Calculated properties

When HfYLa<sub>2</sub>As<sub>4</sub> (P2/m) is calculated with r2SCAN+rVV10, the ⟨q<sub>Bader</sub>⟩(La) is 1.59 e, the ⟨q<sub>Bader</sub>⟩(Y) is 1.78 e, the ⟨q<sub>Bader</sub>⟩(Hf) is 1.84 e and the ⟨q<sub>Bader</sub>⟩(As) is -1.70 e.
We ran r²SCAN on Mn<sub>5</sub>Sb<sub>4</sub> (P-6m2) and found that its ⟨q<sub>Bader</sub>⟩(Mn) is 0.51 e and its ⟨q<sub>Bader</sub>⟩(Sb) is -0.64 e.
When Ca5LaAg6 (Cmmm) is calculated with r²SCAN, the ⟨q<sub>Bader</sub>⟩(Ca) is 1.34 e, the ⟨q<sub>Bader</sub>⟩(La) is 1.29 e and the ⟨q<sub>Bader</sub>⟩(Ag) is -1.33 e.
When double perovskite NbScCa<sub>2</sub>O<sub>6</sub> is calculated with r²SCAN, the ⟨q<sub>Bader</sub>⟩(Ca) is 1.60 e, the ⟨q<sub>Bader</sub>⟩(Sc) is 2.10 e, the ⟨q<sub>Bader</sub>⟩(Nb) is 2.86 e and the ⟨q<sub>Bader</sub>⟩(O) is -1.36 e.
When Mn<sub>3</sub>Rb<sub>4</sub>Cl<sub>10</sub> (I4/mmm) is calculated with r2SCAN+U+rVV10, the ⟨q<sub>Bader</sub>⟩(Rb) is 0.88 e, the ⟨q<sub>Bader</sub>⟩(Mn) is 1.46 e and the ⟨q<sub>Bader</sub>⟩(Cl) is -0.79 e.
When Pt<sub>2</sub>Rh<sub>4</sub>Hf<sub>2</sub>B (I4/mmm) is calculated with r²SCAN, the ⟨q<sub>Bader</sub>⟩(Hf) is 1.90 e, the ⟨q<sub>Bader</sub>⟩(Rh) is -0.55 e, the ⟨q<sub>Bader</sub>⟩(Pt) is -0.96 e and the ⟨q<sub>Bader</sub>⟩(B) is 0.31 e.
We ran r²SCAN on Na<sub>6</sub>OSe<sub>2</sub> (P-3m1) and found that its ⟨q<sub>Bader</sub>⟩(Na) is 0.82 e, its ⟨q<sub>Bader</sub>⟩(O) is -1.64 e and its ⟨q<sub>Bader</sub>⟩(Se) is -1.66 e.
When BiLiK<sub>2</sub>Cl<sub>6</sub> (P2<sub>1</sub>/c) is calculated with r2SCAN+rVV10, the ⟨q<sub>Bader</sub>⟩(K) is 0.87 e, the ⟨q<sub>Bader</sub>⟩(Li) is 0.92 e, the ⟨q<sub>Bader</sub>⟩(Bi) is 1.75 e and the ⟨q<sub>Bader</sub>⟩(Cl) is -0.73 e.